Simulation summary

| Compound | System | Functional | Remark | Result |
|---|---|---|---|---|
| surface reaction NH3_ads → NH2_ads + H_ads on Ru(0001) with 2.9 × 10¹⁴ cm⁻² of preadsorbed PF3 | 1.02 nm² surface supercell | RPBE//rev-vdW-DF2 | any barrier to entering the layer is left out | energy of the transition state relative to the gas-phase reactant 0.63 eV |
| fragmentation of surface-bound Mo(CO)6 into surface-bound Mo(CO)5 and CO on the (110) face of molybdenum initially covered by 9.1 CO/nm² | 1.75 nm² surface supercell | optB88-vdW//rev-vdW-DF2 | the same calculation in rev-vdW-DF2 missed its lab check on clean surfaces' barriers; any barrier to entering the layer is left out | energy of the transition state relative to the gas-phase reactant -1.82 eV |
| decomposition of SiH3N(CH3)2* to SiH2N(CH3)2* + H* over silicon-terminated tetragonal MoSi2(112) with preadsorbed iodine (5.6 atoms/nm²) | 1.24 nm² surface supercell | rev-vdW-DF2 | this method missed its lab check on clean surfaces' barriers; the surface itself rearranges; the layer rearranges into a higher form than its reference, and a lower one may exist; the search may have missed a lower arrangement of the layer; any barrier to entering the layer is left out | energy of the transition state relative to the gas-phase reactant 0.13 eV |
| dissociation step *Al(CH3)3 → *Al(CH3)2 + *CH3 on Cl/Rh(111) with 6.0 Cl atoms per nm² already on the surface | 1.01 nm² surface supercell | r2SCAN+rVV10//rev-vdW-DF2 | the same calculation in rev-vdW-DF2 missed its lab check on clean surfaces' barriers; the layer rearranges into a higher form than its reference, and a lower one may exist; any barrier to entering the layer is left out; the slab's lower magnetic state isn't used | energy of the transition state relative to the gas-phase reactant -1.80 eV |
| the reaction SiClF3* → SiF3* + Cl* on Co/Si-terminated CoSi2(110) | - | RPBE//rev-vdW-DF2 | - | energy of the transition state relative to the gas-phase reactant 1.00 eV |
| surface reaction IrCl(CO)3_ads → Ir(CO)3_ads + Cl_ads on Ir(111) with 3.9 × 10¹⁴ cm⁻² of preadsorbed C2H5 | 1.03 nm² surface supercell | rev-vdW-DF2 | this method missed its lab check on clean surfaces' barriers; the saddle has no imaginary mode on a rigid slab | energy of the transition state relative to the gas-phase reactant -2.30 eV; energy of the transition state less that on the clean surface, both relative to the gas 0.89 eV |